crystal	case	functional	remark	result
clean, distorted cubic TaN(100) surface	surface Ta atom (bonded to 5 N, and to Co of the adsorbate; 0.6 Å below the adsorbate-free surface's top heavy atom; one of 2 alike) beside intact adsorbed CoCp2, surface coverage 0.65 nm⁻²	PBEsol ΔSCF on r²SCAN+rVV10 geometries	its lab check passed, but had no case like this; the thin slab distorts; the surface is metastable, as it has a lower form; partly dissociated, with a bond stretched by over 18%; the slab is probably too thin, so it may be 0.4 eV off; its calibration, in a metal, may not carry over	core-level Ta 4f7/2 binding energy (from the Fermi level, calibrated to one measured line) 23.67 eV
InAs	H atom occupying an As lattice site, charge state 0, optimized geometry with off-center H, similar to an interstitial-vacancy complex	PBEsol (partly with r²SCAN force constants) + T-matrix and Boltzmann transport	the same calculation in r2SCAN missed its lab check; from a small supercell, whose images affect the defect strongly; the host's gap nearly or wholly closes in this functional; rough, as a distortion around the defect is nearly unstable	lattice thermal conductivity at 300 K (1e17 defects/cm³) 20.7 W/(m K); lattice thermal conductivity at 300 K (1e18 defects/cm³) 20.1 W/(m K); lattice thermal conductivity at 300 K (1e19 defects/cm³) 16.2 W/(m K); lattice thermal conductivity at 300 K (1e20 defects/cm³) 8.47 W/(m K); lattice thermal conductivity at 300 K (1e21 defects/cm³) 3.38 W/(m K)
BCl2CH2CH3 + Zn(C2H5)2 → BCl(CH2CH3)2 + Zn(C2H5)Cl (gas-phase ligand exchange)	-	ωB97M-V//ωB97X-D3(BJ)	not checked against measurements	activation enthalpy at 298 K (from separated reactants, singlet path) 6.0 kJ/mol
reaction MoO2(acac)2* → MoO(acac)2* + O* on Mo(110) precovered with 9.1 CO per nm²	1.75 nm² cell, acac: acetylacetonate	rev-vdW-DF2	this method missed its lab check on clean surfaces' barriers; the barrier may be too high, as the path starts above the reactants' lowest state; it binds differently on the clean surface	energy of the transition state less that on the clean surface, both relative to the gas 2.69 eV